Simulation summary

formula, space group, system, functional, remark, result
SnF2 (tin(II) fluoride), P4_12_12, relaxed from P41212, HSE06@PBE, -, computed VBM–CBM gap 4.15 eV
SnGe, P3m1, -, DFT-LDA, doubtful, average DOS within approximately ±0.2 eV of the Fermi level 0.151 states/eV per atom
PbHg6S7, R3m, -, PET-OMat-S (machine-learned potential), -, formation energy from the elements -0.15 eV per atom
ScSbSe2Te, -, "2D form, biaxial in-plane strain ε = +1%", DFT-LDA, -, E_strained − E_unstrained 1.352 meV per atom; avg. in-plane σ2D (tension > 0) 0.919 N/m